Calculated properties

Within r2SCAN+rVV10, Y5GeTe4 in #87 is found to have a ΔEf of -1.54 eV/atom. Within r²SCAN, Sc3Ti5N8 (scandium titanium nitride) in #166 is found to have a ΔEf of -2.03 eV/atom. Pb2LaMo3O12 (lead lanthanum molybdenum oxide) in #2 was studied in r2SCAN+U, where its ΔEf equals -2.20 eV/atom. Be5O2N2 in P63/mmc was studied in r²SCAN, where its ΔEf equals -1.95 eV/atom. Within HSE06, SrB2C8 in #46 is found to have a ΔEf of -0.14 eV/atom. Na3SbSeS3 in R3c was studied in r2SCAN+rVV10, where its ΔEf equals -0.93 eV/atom. Within r²SCAN, ScZrP2 (scandium zirconium phosphide) in #123 is found to have a ΔEf of -1.63 eV/atom. Within r²SCAN, ordered Hg0.5Cd0.5Te in #156 is found to have a ΔEf of -0.38 eV/atom. Within PBEsol, Sc2Ti2PN3 in #194 is found to have a ΔEf of -1.80 eV/atom. Within r²SCAN, Tc3N (technetium nitride) in #194 is found to have a ΔEf of -0.15 eV/atom. Ge5Te6 in #166 was studied in r2SCAN+rVV10, where its ΔEf equals -0.04 eV/atom. (H3O)NO3 in R-3 was studied in r2SCAN+rVV10, where its ΔEf equals -0.73 eV/atom. BeScAlTiO6 in #33 was studied in r²SCAN, where its ΔEf equals -3.39 eV/atom. Within r²SCAN, LaScPd2BiSb in #115 is found to have a ΔEf of -1.06 eV/atom. Within r²SCAN, Al2B3 (aluminum boride) in #162 is found to have a ΔEf of -0.03 eV/atom. Within r2SCANh, YAu8Sc7S16 (yttrium gold scandium sulfide) in #166 is found to have a ΔEf of -1.45 eV/atom.